Computed values

In2 Li6 Mg1 (Pnnm, no. 58) by DFT (r2SCAN) => calculated density 2.95 g cm⁻³, formation energy ΔEcp relative to the most competing phases 16 meV/atom, cohesive energy 2.03 eV/atom, DOS(EF) 0.35 per eV per atom
Cs2Zn3F8 (C2/m) by DFT (r2SCAN) => calculated density 4.47 g cm⁻³, formation energy ΔEcp relative to the most competing phases 38 meV/atom, cohesive energy 3.69 eV/atom
Cd4 Te5 Zn1 (R3m, no. 160) by DFT (r2SCAN) => calculated density 5.64 g cm⁻³, formation energy ΔEcp relative to the most competing phases 14 meV/atom, cohesive energy 2.26 eV/atom
Al1 B3 Sc1 (Cmcm, no. 63) by DFT (r2SCAN) => calculated density 3.50 g cm⁻³, formation energy ΔEcp relative to the most competing phases 30 meV/atom, cohesive energy 5.83 eV/atom, DOS(EF) 0.21 per eV per atom